First-principles data

AcLaN3 (No. 199) by HSE06 → theoretical direct band gap 0.83 eV